{"compound": "C13H14Cl2N2O2RuS", "space_group": "P-1, triclinic", "method": "r²SCAN + SOC", "magnitude of the valence-band spin splitting [meV]": 0.00, "coefficient α of the SOC-induced valence-band spin splitting [eV Å]": 0.00, "CB spin splitting [meV]": 0.00, "conduction-band spin-splitting coefficient α [eV Å]": 0.00}
{"compound": "FeCr2Ti3(PO4)6", "space_group": "P1, triclinic", "method": "r²SCAN+U", "cell volume per atom [A^3/atom]": 12.3}
{"compound": "Cs2Pt", "space_group": "P63/mmc", "method": "r²SCAN", "average Cs Bader charge [e]": 0.68, "average Pt Bader charge [e]": -1.36}
{"compound": "ZnAuF6", "space_group": "R-3, rhombohedral", "method": "r²SCAN shifted to the HSE06 gap", "ordinary refractive index at 589 nm": 2.10, "n (E ∥ c, λ = 589 nm)": 2.25}
{"compound": "LaZn3N3", "space_group": "P63/mmc, hexagonal", "method": "r²SCAN + SOC", "r²SCAN bandgap including SOC [eV]": 1.07}
{"compound": "La2Pd3Zn4In", "space_group": "P-4m2, tetragonal", "method": "r²SCAN", "elastic tensor component C11 [GPa]": 104, "elastic tensor component C12 [GPa]": 78.0, "elastic tensor component C13 [GPa]": 85.5, "elastic tensor component C33 [GPa]": 115, "elastic tensor component C44 [GPa]": 30.2, "elastic tensor component C66 [GPa]": 11.9}
{"compound": "BaAg2SnSe3S", "space_group": "P1, triclinic", "method": "r²SCAN+rVV10", "electron effective mass [m₀]": 0.29}
{"compound": "CuMn5S8", "space_group": "F-43m, cubic", "method": "r²SCAN", "average Cu Bader charge [e]": 0.63, "average Mn Bader charge [e]": 1.32, "average S Bader charge [e]": -0.90}
{"compound": "CaMnRhSi2", "space_group": "I-4m2", "method": "r²SCAN", "magnetic polarization J [T]": 0.39, "DOS spin polarization at EF [%]": 17}
{"compound": "Sc4Ni2PdCu", "space_group": "R-3m, rhombohedral", "method": "r²SCAN", "remark": "metallic, and in good metals electrons carry most of the heat", "K/μ": 2.47, "speed of longitudinal sound waves [km s⁻¹]": 5.41, "transverse speed of sound [km s⁻¹]": 2.77, "vm [km s⁻¹]": 3.11, "θD [K]": 363, "minimum lattice thermal conductivity κ_min [W/m·K]": 0.94}
{"compound": "K2TcOCl5", "space_group": "Pnma, orthorhombic", "method": "r²SCAN+rVV10", "E_above_hull [meV atom⁻¹]": 50, "E_coh per atom [eV per atom]": 3.67, "density ρ [g cm⁻³]": 2.88}
{"compound": "K3VO4", "space_group": "I-42m, tetragonal", "method": "r²SCAN shifted to the HSE06 gap", "photon energy hν at the 1 per micron onset of direct absorption [eV]": 5.39, "computed onset–gap separation (E_onset − E_gap) [eV]": 0.19, "photon energy hν at the 10 per micron onset of direct absorption [eV]": 5.49, "α_dir(589 nm) [per μm]": 0.00, "limiting efficiency of a 0.5-micrometre-thick solar cell based on the direct absorption spectrum [%]": 0.0}